Calculated properties

With PET-OMAD-S (machine-learned potential), we obtain for ordered In$_{0.8}$Al$_{0.2}$P (R3m, No. 160) (remark: without LO-TO splitting) a highest phonon wavenumber at q = 0 (without LO–TO splitting) of 427 cm^-1.
With rVV10, we obtain for ordered W$_{0.25}$Mo$_{0.75}$O$_{3}$ (Pm, No. 6) (-1.2% biaxial strain parallel to (001)) a strain energy of 2.954 meV per atom and an average in-plane stress (σ$_{xx}$ + σ$_{yy}$)/2 (tensile > 0) of -3.084 GPa.